Computed values

Calculations on a neutral O interstitial in In7GaAs6Sb2 (Pm) (32-atom cell, from the pure elements) with DFT (r2SCAN) yield a defect formation energy of -1.21 eV. With optB88-vdW, we obtain for a neutral palladium monovacancy (VPd) (next to 8 Pd and 4 Ti) in ScTiPd₆ (P4/mmm) (32-atom cell) (remark: doubtful) a DOS near EF (about ±0.4 eV) of 0.461 states/eV per atom. Calculations on a (010)-oriented surface of ordered Mg₀.₅Hg₀.₅S (Cm) (4.1 Å film) with SCAN+rVV10 yield a conduction band minimum below the vacuum level of 3.87 eV. With DFT (r2SCAN), we obtain for a neutral copper monovacancy (VCu) (site 2 of 3) in Ca₂Cu₄ZnGe₃ (P-4m2) (30-atom cell) a DOS near EF (about ±0.4 eV) of 0.395 states/eV per atom. Calculations on a (010)-oriented surface of ordered PbS₀.₂₅Se₀.₇₅ (C2/m) (6.4 Å film) with hybrid DFT (HSE06) yield a conduction band minimum below the vacuum level of 4.16 eV. Calculations on a (110)-oriented surface of TiMnRhCo (F-43m) (6.3 Å film) with DFT (PBEsol) yield a DOS near EF (about ±0.2 eV) of 0.826 states/eV per atom, a spin polarisation of the electronic states near the Fermi level of 2.90 % and a maximum local spin moment of 3.546 μ_B. With MS-PBEl, we obtain for NbIrCo (P6₃/mmc) a DOS near EF (about ±0.2 eV) of 0.751 states/eV per atom. With hybrid DFT (HSE06), we obtain for Mg₅Y (R32) a DOS near EF (about ±0.2 eV) of 0.504 states/eV per atom. Calculations on SrMgPd₅P₂ (P4/mmm) with DFT (r2SCAN) yield a length of lattice vector a of 4.169 Å and a c-axis lattice parameter of 8.453 Å. With HISS, we obtain for a (11-20)-oriented surface of LaZrNi₂Ge₂ (P-3m1) (6.3 Å film) a work function Φ of 4.00 eV. Calculations on a neutral magnesium monovacancy (VMg) in CaMg₄Au₂ (P4₂/mnm) (28-atom cell, from the pure elements) with MS1 (remark: doubtful: it includes the strain energy of another functional's geometry) yield a defect formation energy of 1.36 eV. With r²SCAN+SOC, we obtain for a (100)-oriented surface of CaAu₂GaGe (P4/nmm) (8.6 Å film) a calculated electronic band gap of 0.00 eV. With PET-OMat-S (machine-learned potential), we obtain for neutral antisite copper on the tin sublattice (CuSn) (site 2 of 2) in Au₄CuSn₃ (P-6m2) (32-atom cell, from the pure elements) a defect formation energy of 0.77 eV. With r²SCAN+rVV10, we obtain for a neutral nitrogen monovacancy (VN) in Mn₃AuN (Pm-3m) (35-atom cell) (remark: not the ground state) a DOS near EF (about ±0.4 eV) of 0.308 states/eV per atom, a spin polarisation of the electronic states near the Fermi level of -16.70 %, a total spin moment per cell of 77.89 μ_B and a maximum local spin moment of 3.689 μ_B. With MS0, we obtain for an aluminum-for-vanadium substitution (Al_V) in scheelite-type scandium vanadate (I4₁/a) (1 in 8) a total spin moment per cell of 2 μ_B and a maximum local spin moment of 0.336 μ_B. With DFT (r2SCAN), we obtain for a lead-for-iron substitution (PbFe) in L12 FePd₃ (1 in 8) (remark: doubtful) a total spin moment per cell of 31.75 μ_B. With DFT (r2SCAN), we obtain for the (100) surface of Ca2CuF8 (C2/m) (4.4 Å film) a conduction band minimum below the vacuum level of 6.16 eV. With r²SCAN+rVV10, we obtain for a neutral iodine monovacancy (VI) (site 4 of 6) in ordered In₀.₅Al₀.₅I₂ (P2₁/m) (24-atom cell) a total spin moment per cell of 1 μ_B and a maximum local spin moment of 0.305 μ_B. Calculations on AgGa₆ (P4/mmm) with hybrid DFT (HSE06) yield a DOS near EF (about ±0.4 eV) of 0.314 states/eV per atom. Calculations on Ti₂IrSi₂ (C2/m) with PET-OMAD-S (machine-learned potential) yield a bulk modulus K of 168 GPa. Calculations on a sheet of ZrSeTe (C2/m) (1 layer) with DFT-LDA yield a DOS near EF (about ±0.2 eV) of 0.165 states/eV per atom. With DFT (r2SCAN), we obtain for a (100) film of Y₂GaSi₂ (about 8 Å thick (on the ordered crystal's own axes)) a calculated electronic band gap of 0.00 eV. Calculations on a (100)-oriented surface of SrCa₂Ga₂ (I4/mmm) (9.7 Å film) with r²SCAN+SOC (remark: doubtful: it includes the strain energy of another functional's geometry) yield a surface energy of 0.54 J/m^2. Calculations on stannite-type Cu₂CdGeTe₄ with evGW0@r²SCAN yield a calculated energy gap between occupied and unoccupied states of 0.286 eV. Calculations on neutral antisite silicon on the germanium sublattice (SiGe) (site 6 of 8) in ordered Sn₀.₂₅Si₀.₂₅Ge₀.₅ (P1) (32-atom cell) with DFT (r2SCAN) yield an avg. 1NN radial relaxation around the defect (+ outward, − inward) of -0.030 Å and a displacement d_max of the most displaced host atom of 0.036 Å. With PBEsol+D3(BJ), we obtain for Cl substituting for O in Ba2MgB2O6 (R-3m) (1 in 24) a total spin moment per cell of 1 μ_B and a maximum local spin moment of 0.141 μ_B. With MACE-MPA-0 (machine-learned potential), we obtain for Th4N2Bi2SO (C222) a polycrystalline transverse sound velocity of 1.488 km s⁻¹ and a Debye temperature ΘD from the average sound velocity of 175.0 K. With DFT-LDA, we obtain for a (100)-oriented surface of CoPd₃ (I4/mmm) (7.6 Å film) (remark: doubtful: it includes the strain energy of another functional's geometry) a surface energy of 2.28 J/m^2. With DFT (r2SCAN), we obtain for a zinc-for-cobalt substitution (ZnCo) (site 3 of 7) in FeCo₇Ni₂ (P3m1) (14.3% Zn) (remark: doubtful) a total spin moment per cell of 14.38 μ_B. Calculations on ordered In₀.₂Al₀.₈As₀.₈Sb₀.₂ (R3m) with PET-OMAD-S+D3(BJ) (machine-learned potential) yield an elastic modulus C44 of 26.60 GPa, a VRH Poisson's ratio of 0.298, an empirically predicted hardness HV of 4.527 GPa, a longitudinal acoustic velocity (polycrystalline average) of 4.870 km s⁻¹, a polycrystalline transverse sound velocity of 2.613 km s⁻¹ and a Debye temperature ΘD from the average sound velocity of 299.7 K. Calculations on a neutral oxygen monovacancy (VO) (next to 1 Ge and 2 Zr) in Zr₂TiGeO₈ (C2/m) (36-atom cell) with hybrid DFT (HSE06) yield an avg. 1NN radial relaxation around the defect (+ outward, − inward) of 0.131 Å and a displacement d_max of the most displaced host atom of 0.627 Å. Calculations on a (010)-oriented surface of Sr₂CaGa₂Ge₂ (Immm) (9.2 Å film) with DFT (r2SCAN) yield a DOS near EF (about ±0.2 eV) of 0.499 states/eV per atom.